Calculated properties

trigonal YZrTaO6 (P-31c) / SevenNet-l3i5 (machine-learned potential) (remark: without LO-TO splitting) / highest zone-center phonon 711 cm⁻¹
rhombohedral RaNiCl6 (R-3m) / PBEsol (remark: without LO-TO splitting) / highest zone-center phonon 336 cm⁻¹
tetragonal Mg3LiAg2 (P4/mmm) / PBEsol (remark: without LO-TO splitting) / highest zone-center phonon 336 cm⁻¹
tetragonal CaFeCoC2 (I-4m2) / HSE06 (remark: without LO-TO splitting) / highest zone-center phonon 650 cm⁻¹